Simulation summary

* Nb6MnRh (Pm-3), neutral V(Rh) center, 32-atom cell, from the pure elements: MACE-MPA-0 (machine-learned potential) formation enthalpy 3.97 eV
* Ba2Rh3IrSn4 (P-4m2), neutral Rh vacancy (4-fold site), 30-atom cell, from the pure elements: rev-vdW-DF2 (remark: doubtful: it includes the strain energy of another functional's geometry) formation enthalpy 0.05 eV
* La2PdAs (Cmcm), neutral Pd-on-As antisite, 32-atom cell, from the pure elements: PET-OMat-S (machine-learned potential) formation enthalpy 2.09 eV
* B1 lead(II) telluride, neutral V(Te) center, 32-atom cell, Te-rich: PBEsol (remark: doubtful) formation enthalpy 2.12 eV
* Ir2CuAl4 (R-3m), neutral V(Cu) center, 49-atom cell, from the pure elements: optB88-vdW (remark: doubtful: it includes the strain energy of another functional's geometry) formation enthalpy 0.26 eV
* Rb2PdI2Br4 (I4/mmm), neutral V(Br) center, 36-atom cell, from the pure elements: SevenNet-l3i5 (machine-learned potential) formation enthalpy 0.62 eV
* W3MoC2 (P2/m), neutral C vacancy (site 2 of 4), 36-atom cell, from the pure elements: PBEsol formation enthalpy 0.80 eV
* Hf4ZrSSe9 (P3m1), neutral H(i) center, 45-atom cell, from the pure elements: r2SCAN+D3(BJ) formation enthalpy 1.23 eV
* WMoSiGe3 (Cm), neutral V(W) center, 36-atom cell, from the pure elements: AM05 (remark: doubtful: it includes the strain energy of another functional's geometry) formation enthalpy 1.99 eV
* Pb4Sn3S5Se2 (Cm), neutral Li(i) center, 42-atom cell, from the pure elements: r2SCAN (remark: doubtful) formation enthalpy -0.40 eV
* CoSi4 (P3121), neutral Si vacancy (site 3 of 3), 30-atom cell, Si-rich: LDA (remark: doubtful: it includes the strain energy of another functional's geometry) formation enthalpy 1.80 eV
* PbCd3SeTe3 (Pmm2), neutral Te-on-Se antisite, 32-atom cell, from the pure elements: PBEsol formation enthalpy 0.42 eV
* barium peroxide (Cmce), neutral V(Ba) center (site 2 of 2), 24-atom cell, O-rich: SevenNet-0 (machine-learned potential) formation enthalpy 0.17 eV
* Ba3Sc2NbO9 (P-3m1), neutral Sc vacancy, 30-atom cell, from the pure elements: HSE06 (remark: doubtful: it includes the strain energy of another functional's geometry) formation enthalpy 16.95 eV
* Y4SiSbTe2 (P2/m), neutral Si(i) center, 32-atom cell, from the pure elements: r2SCAN+rVV10+SOC (remark: doubtful: it includes the strain energy of another functional's geometry) formation enthalpy 2.16 eV
* CaLu2O4 (Fd-3m), neutral Ca(Lu) center, 28-atom cell, from the pure elements: r2SCAN formation enthalpy 4.12 eV